First-principles data

rhombohedral ordered Cd0.6Mg0.4S0.8Te0.2 in R3m, No. 160
functional: DFT-PBEsol
C13: 37.16 GPa
C33: 87.85 GPa
C44: 13.33 GPa
Voigt-Reuss-Hill Poisson ratio ν_VRH: 0.362
polycrystalline longitudinal sound velocity: 4.272 km s⁻¹
polycrystalline shear wave velocity: 1.989 km s⁻¹

BaLaTe2 in P4/mmm
functional: DFT-PBEsol
C13: 8.18 GPa
C33: 120.5 GPa
C44: 12.50 GPa
Voigt-Reuss-Hill Poisson ratio ν_VRH: 0.283
polycrystalline longitudinal sound velocity: 3.547 km s⁻¹
polycrystalline shear wave velocity: 1.950 km s⁻¹

hexagonal Li2Ba2SbBi in P-6m2, No. 187
functional: optB88-vdW
C13: 18.93 GPa
C33: 43.57 GPa
C44: 26.22 GPa
Voigt-Reuss-Hill Poisson ratio ν_VRH: 0.190
polycrystalline longitudinal sound velocity: 3.458 km s⁻¹
polycrystalline shear wave velocity: 2.139 km s⁻¹

trigonal RbAu3S2 in P-3m1, No. 164
functional: DFT-PBEsol
C13: 9.42 GPa
C33: 13.58 GPa
C44: 6.95 GPa
Voigt-Reuss-Hill Poisson ratio ν_VRH: 0.314
polycrystalline longitudinal sound velocity: 1.673 km s⁻¹
polycrystalline shear wave velocity: 0.870 km s⁻¹

FrScS2 in P63/mmc
functional: SG4
C13: 27.16 GPa
C33: 111.3 GPa
C44: 28.74 GPa
Voigt-Reuss-Hill Poisson ratio ν_VRH: 0.248
polycrystalline longitudinal sound velocity: 4.103 km s⁻¹
polycrystalline shear wave velocity: 2.373 km s⁻¹

rhombohedral GaAlB3N5 in R3m, No. 160
functional: DFT-HSE06
C13: 103.4 GPa
C33: 781.3 GPa
C44: 140.2 GPa
Voigt-Reuss-Hill Poisson ratio ν_VRH: 0.244
empirically estimated Vickers hardness: 26.42 GPa
polycrystalline longitudinal sound velocity: 11.03 km s⁻¹

rhombohedral ordered Mg0.75Hg0.25Se0.5Te0.5 in R3m, No. 160
functional: DFT-PBEsol
C13: 29.00 GPa
C33: 65.68 GPa
C44: 12.01 GPa
Voigt-Reuss-Hill Poisson ratio ν_VRH: 0.355
polycrystalline longitudinal sound velocity: 3.549 km s⁻¹
polycrystalline shear wave velocity: 1.684 km s⁻¹

SrBeSbH in P3m1
functional: DFT-PBEsol
C13: 24.83 GPa
C33: 79.15 GPa
C44: 42.93 GPa
Voigt-Reuss-Hill Poisson ratio ν_VRH: 0.183
polycrystalline longitudinal sound velocity: 4.723 km s⁻¹
polycrystalline shear wave velocity: 2.942 km s⁻¹

MgZnAl in I4mm
functional: DFT-PBEsol
C13: 42.73 GPa
C33: 114.4 GPa
C44: 25.48 GPa
Drude plasma energy ħω_p averaged over directions: 9.062 eV
in-plane Drude plasma frequency: 9.177 eV
ω_p ∥ c: 8.828 eV

TaRh in P4/mmm
functional: HSE12
C13: 191.6 GPa
C33: 459.3 GPa
C44: 115.1 GPa
Voigt-Reuss-Hill Poisson ratio ν_VRH: 0.348
polycrystalline longitudinal sound velocity: 5.049 km s⁻¹
polycrystalline shear wave velocity: 2.439 km s⁻¹

tetragonal Sr4SbBiO in I4mm, No. 107
functional: DFT-PBEsol
C13: 22.09 GPa
C33: 59.40 GPa
C44: 23.23 GPa
Voigt-Reuss-Hill Poisson ratio ν_VRH: 0.228
polycrystalline longitudinal sound velocity: 3.724 km s⁻¹
polycrystalline shear wave velocity: 2.212 km s⁻¹

tetragonal KCuC2 in P4/mmm, No. 123
functional: DFT-PBEsol
C13: 1.19 GPa
C33: 359.7 GPa
C44: 2.11 GPa
Voigt-Reuss-Hill Poisson ratio ν_VRH: 0.289

Sr3SSe2 in P-3m1
functional: DFT-PBEsol
C13: 32.53 GPa
C33: 78.16 GPa
C44: 39.53 GPa
Voigt-Reuss-Hill Poisson ratio ν_VRH: 0.234
polycrystalline longitudinal sound velocity: 4.517 km s⁻¹
polycrystalline shear wave velocity: 2.660 km s⁻¹

trigonal Ca2SnSe3 in P-3m1, No. 164
functional: DFT-PBEsol
C13: 38.75 GPa
C33: 86.22 GPa
C44: 43.67 GPa
Voigt-Reuss-Hill Poisson ratio ν_VRH: 0.251
polycrystalline longitudinal sound velocity: 4.522 km s⁻¹
polycrystalline shear wave velocity: 2.608 km s⁻¹

tetragonal ruthenium monosilicide (RuSi) in P4/nmm, No. 129
functional: DFT-r2SCAN
C13: 134.0 GPa
C33: 344.6 GPa
C44: 87.57 GPa
Voigt-Reuss-Hill Poisson ratio ν_VRH: 0.324

rhombohedral MgSc2N in R-3m, No. 166
functional: DFT-PBEsol
C13: 23.83 GPa
C33: 148.9 GPa
C44: 36.63 GPa
Drude plasma energy ħω_p averaged over directions: 2.951 eV
in-plane Drude plasma frequency: 3.345 eV
ω_p ∥ c: 1.939 eV

tetragonal Al2TeSe4 in I4/m, No. 87
functional: DFT-PBEsol
C13: 12.21 GPa
C33: 89.06 GPa
C44: 19.61 GPa
Voigt-Reuss-Hill Poisson ratio ν_VRH: 0.148
polycrystalline longitudinal sound velocity: 3.358 km s⁻¹
polycrystalline shear wave velocity: 2.158 km s⁻¹

hexagonal CsIrTe2 in P6_3/mmc, No. 194
functional: optB88-vdW
C13: 28.39 GPa
C33: 60.21 GPa
C44: 22.36 GPa
Voigt-Reuss-Hill Poisson ratio ν_VRH: 0.277
polycrystalline longitudinal sound velocity: 3.270 km s⁻¹
polycrystalline shear wave velocity: 1.817 km s⁻¹

rhombohedral ordered Cd0.75Mg0.25S0.75Te0.25 in R3m, No. 160
functional: DFT-PBEsol
C13: 38.28 GPa
C33: 84.83 GPa
C44: 13.91 GPa
Voigt-Reuss-Hill Poisson ratio ν_VRH: 0.364
polycrystalline longitudinal sound velocity: 4.026 km s⁻¹
polycrystalline shear wave velocity: 1.861 km s⁻¹

CaNbP2 in R-3m
functional: DFT-PBEsol
C13: 75.18 GPa
C33: 166.9 GPa
C44: 87.25 GPa
Drude plasma energy ħω_p averaged over directions: 3.932 eV
in-plane Drude plasma frequency: 4.422 eV
ω_p ∥ c: 2.696 eV

tetragonal ordered In0.2Al0.8Sb in I-4, No. 82
functional: DFT-r2SCAN
C13: 39.33 GPa
C33: 81.53 GPa
C44: 38.54 GPa
Voigt-Reuss-Hill Poisson ratio ν_VRH: 0.262
empirically estimated Vickers hardness: 4.563 GPa
polycrystalline longitudinal sound velocity: 4.552 km s⁻¹

tetragonal ordered Cs0.5Rb0.5LiS in P4mm, No. 99
functional: DFT-PBEsol
C13: 15.91 GPa
C33: 29.39 GPa
C44: 12.30 GPa
Voigt-Reuss-Hill Poisson ratio ν_VRH: 0.238
polycrystalline longitudinal sound velocity: 3.582 km s⁻¹
polycrystalline shear wave velocity: 2.100 km s⁻¹

ScZn2 in P6/mmm
functional: DFT-PBEsol
C13: 52.52 GPa
C33: 111.3 GPa
C44: 53.26 GPa
Drude plasma energy ħω_p averaged over directions: 5.629 eV
in-plane Drude plasma frequency: 4.906 eV
ω_p ∥ c: 6.850 eV

TiAl3-type TaPt3
functional: DFT-HSE06
C13: 231.4 GPa
C33: 422.1 GPa
C44: 156.9 GPa
Voigt-Reuss-Hill Poisson ratio ν_VRH: 0.313
polycrystalline longitudinal sound velocity: 4.733 km s⁻¹
polycrystalline shear wave velocity: 2.470 km s⁻¹

rhombohedral Cd2Be3STe4 in R3m, No. 160
functional: DFT-PBEsol
C13: 32.62 GPa
C33: 114.8 GPa
C44: 22.01 GPa
Voigt-Reuss-Hill Poisson ratio ν_VRH: 0.292
polycrystalline longitudinal sound velocity: 4.103 km s⁻¹
polycrystalline shear wave velocity: 2.223 km s⁻¹

TeAsBr in P63mc
functional: DFT (LDA)
C13: 18.17 GPa
C33: 41.81 GPa
C44: 15.94 GPa
Voigt-Reuss-Hill Poisson ratio ν_VRH: 0.255

trigonal Sr3OS2 in P-3m1, No. 164
functional: DFT-PBEsol
C13: 39.72 GPa
C33: 106.9 GPa
C44: 46.68 GPa
Voigt-Reuss-Hill Poisson ratio ν_VRH: 0.263
polycrystalline longitudinal sound velocity: 5.098 km s⁻¹
polycrystalline shear wave velocity: 2.889 km s⁻¹

tetragonal W2IrRu in P4/mmm, No. 123
functional: DFT-PBEsol
C13: 259.0 GPa
C33: 542.2 GPa
C44: 206.8 GPa
Voigt-Reuss-Hill Poisson ratio ν_VRH: 0.289
polycrystalline longitudinal sound velocity: 5.555 km s⁻¹
polycrystalline shear wave velocity: 3.026 km s⁻¹

Gd2Ni2GeSi in P-6m2
functional: DFT-r2SCAN
C13: 85.30 GPa
C33: 100.0 GPa
C44: 46.36 GPa
highest spin moment of any atom: 7.082 μ_B
Voigt-Reuss-Hill Poisson ratio ν_VRH: 0.346
polycrystalline longitudinal sound velocity: 4.381 km s⁻¹

In2Al2AsSb3 in P-4m2
functional: DFT-r2SCAN
C13: 39.93 GPa
C33: 77.24 GPa
C44: 35.46 GPa
Voigt-Reuss-Hill Poisson ratio ν_VRH: 0.273
empirically estimated Vickers hardness: 4.290 GPa
polycrystalline longitudinal sound velocity: 4.289 km s⁻¹

rhombohedral YInCO in R-3m, No. 166
functional: HSE12
C13: 83.95 GPa
C33: 233.5 GPa
C44: 64.43 GPa
Voigt-Reuss-Hill Poisson ratio ν_VRH: 0.257
polycrystalline longitudinal sound velocity: 6.379 km s⁻¹
polycrystalline shear wave velocity: 3.646 km s⁻¹

In4GaP5 in I-4
functional: DFT (LDA)
C13: 57.98 GPa
C33: 107.8 GPa
C44: 49.49 GPa
Voigt-Reuss-Hill Poisson ratio ν_VRH: 0.284
empirically estimated Vickers hardness: 5.681 GPa
polycrystalline longitudinal sound velocity: 5.109 km s⁻¹